Simulation summary

MnCd8Ge7P16 (space group I-4) by r2SCANh => magnetic moment 0.09 μB/atom
Sn2Mo (10-10) surface (space group No. 180) by r2SCAN => γ_surf 1.19 J m-2
Ta2Ba3S7 (space group No. 139) by r2SCAN => formation energy from the elements -1.84 eV/atom
In7Zn8BP8S8 (space group No. 160), spin-paired calculation by B3LYP => calculated VBM–CBM gap 1.77 eV
La3Ag4Al4 (space group Immm), neutral La vacancy, La-rich by r2SCAN => formation energy 3.29 eV
cubic perovskite BaNbO3 (space group Pm-3m), face: (1 0 0) by r2SCAN => γ_(100) for the most stable termination 0.72 J m-2
AgGeSiP3 (13-3) surface (space group No. 9) by r2SCAN => γ_surf 0.71 J m-2
AlBiTeO6 (space group No. 163) by r2SCAN+rVV10 => G-modulus 78 GPa, E-modulus 202 GPa
AlAgMg2 (space group No. 225) by r2SCAN => mass density 4.09 g cm⁻³, formation energy with respect to competing phases 93 meV atom⁻¹, cohesive energy (E_coh) 2.51 eV/atom, total DOS at the Fermi energy 0.31 per eV per atom
AgP15 (space group No. 2), scheme: MBD-FI, parts: layers by HSE06 without dispersion (on r2SCAN+rVV10's structures) => exfoliation energy per unit area from dispersion-uncorrected HSE06 1.5 meV/Å²
MoHoC2 (space group No. 62) by r2SCAN => G-modulus 115 GPa, E-modulus 292 GPa
VHfO4 (010) surface (space group No. 13), on: cation by r2SCAN+U => E_ads(CO) on a metal or metalloid ion -0.38 eV, E_ads(H2O) on a metal or metalloid ion -1.10 eV, cation-site adsorption energy of CO relative to that of H2O 0.73 eV
HfMgO3 (space group No. 161) by r2SCAN+rVV10 => V/N 11.2 A^3/atom
AlHf2N MAX phase, spin-paired calculation by r2SCAN => V/N 15.6 A^3/atom
Ga2Co5Fe (space group No. 123) by r2SCAN => formation energy from the elements -0.18 eV/atom
Cu9SrSi4 (space group No. 140) by r2SCAN (remark: −2.03 eV on another face) => DFT-r2SCAN adsorption energy of atomic sulfur -1.61 eV
ordered ZnSn0.5Si0.5P2 (space group No. 82), substitutional Li on the Zn site (Li_Zn) by derived from HSE06 and from a hydrogen-like model (on r2SCAN's band mass) => depth of the dopant acceptor level from the nearest band edge 0.04 eV
Bi3Pt2Ca3 (space group No. 63) by r2SCAN+rVV10 => magnetic moment 0.00 μB/atom
TlRh2Sc (space group No. 225) by r2SCAN => bulk modulus 161 GPa
C14 Laves phase Mg2Ba (0001) surface by r2SCAN+rVV10 => workfunction 2.33 eV
Tm4Ru3Zn (space group Im-3m) by r2SCAN => formation energy from the elements -0.47 eV/atom
Rb2Te5 (space group No. 12) by HSE06 => calculated smallest valence-to-conduction band separation at the same k-point 1.09 eV, calculated E_gap with SO coupling 0.75 eV
In3Sc10Te3 (space group No. 189) by PBEsol => formation energy from the elements -0.71 eV/atom
chalcopyrite GaAgSe2 (space group No. 122), neutral missing Ag atom (v_Ag) by r2SCAN => vacancy-induced change in total magnetic moment 0.00 Bohr magnetons